With r2SCAN, we obtain for NiRu2PtAl4 (space group R-3m) a density of states at the Fermi level with spin-orbit coupling of 0.38 per eV per atom and a cohesive energy per atom with spin-orbit coupling (SOC) of 5.38 eV/atom. Calculations on Sb1 Zr2 (space group Pnma, No. 62) with r2SCAN yield a density of states at the Fermi level with spin-orbit coupling of 0.72 per eV per atom. With r²SCAN+rVV10, we obtain for Ge3 Pd1 Te4 Y8 (space group R-3m, No. 166) a density of states at the Fermi level with spin-orbit coupling of 0.42 per eV per atom. With r2SCAN, we obtain for La2AuGe2 (space group C2/m) a density of states at the Fermi level with spin-orbit coupling of 0.37 per eV per atom. Calculations on As3 Sb1 Te4 Y8 (space group R-3m, No. 166) with r²SCAN+rVV10 yield a density of states at the Fermi level with spin-orbit coupling of 0.38 per eV per atom. Calculations on In4 Pd3 Pt1 (space group R3, No. 146) with r2SCAN yield a density of states at the Fermi level with spin-orbit coupling of 0.30 per eV per atom. With r2SCAN, we obtain for Au5 In1 Te1 (space group P4/mmm, No. 123) a density of states at the Fermi level with spin-orbit coupling of 0.34 per eV per atom. With r2SCAN, we obtain for Ni5 Pt6 (space group P2/m, No. 10) a density of states at the Fermi level with spin-orbit coupling of 0.89 per eV per atom and a cohesive energy per atom with spin-orbit coupling (SOC) of 4.92 eV/atom. With r2SCAN, we obtain for Bi2 La1 Pd8 (space group Immm, No. 71) a density of states at the Fermi level with spin-orbit coupling of 0.41 per eV per atom. Calculations on Ag1 K2 S8 Sn3 (space group R3m, No. 160) with r²SCAN+rVV10 yield a density of states at the Fermi level with spin-orbit coupling of 0.14 per eV per atom. With r2SCAN, we obtain for ordered MgHf0.5Zr0.5Rh2 (space group P4/mmm, No. 123) a density of states at the Fermi level with spin-orbit coupling of 0.21 per eV per atom and a cohesive energy per atom with spin-orbit coupling (SOC) of 5.38 eV/atom. Calculations on Ba1 Sn12 Zn4 (space group Im-3, No. 204) with r2SCAN yield a density of states at the Fermi level with spin-orbit coupling of 0.40 per eV per atom.